Compound	Space group	Theory	Average QTAIM charge of Y [e]	Average QTAIM charge of Pd [e]	Average QTAIM charge of Pt [e]	Average QTAIM charge of Sb [e]
PtPdY2Sb2	No. 6	DFT (r2SCAN)	1.75	-1.06	-1.49	-0.48